Calculated properties

PBEsol0 predicts that Li₈SnWO₈ (space group No. 2) (remark: doubtful: it includes the strain energy of another functional's geometry) has an energy of mixing ΔE_mix (reference states: Li₄WO₄ and Li₄SnO₄, both in space group I4/m) of -71.50 meV/atom.